DD-PBE0 on HSE06 geometries run on wurtzite GaN (P63mc), Cd on Ga's site next to Cd on Ga's site, charge +1, spin 3/2, about C1 symmetry, nucleus: Cd with 4 N at 2.11 to 2.19 Å, part of the defect, 2.14 Å from the atom with the most spin (remark: the isotropic part lacks core polarization) finished: A_iso(¹¹¹Cd) = 227 MHz, axial hyperfine parameter b of ¹¹¹Cd (defined by A∥ = a + 2b) = 8.10 MHz
a mean-field microkinetic model on rev-vdW-DF2 (worse than guessing on published processes) run on Ir growth on Ir(100) by thermal ALD, half-cycle A: Ir(CH2CHCH2)(CO)3, half-cycle B: O3, doses: 10 Pa for 2 s then 100 Pa for 10 s, with 5 s purges (remark: this model missed its lab check; the precursor already loosens a ligand as it lands; the model has no sink for the precursor's carbon, so any that stays limits growth; no sign that the precursor is stable; the precursor may go on decomposing, so the real window may end far lower; the film may be impure; by-products leave only because the model's crowding weakens their binding) finished: upper bound of the ALD temperature window, 50–400 °C scan = 275 °C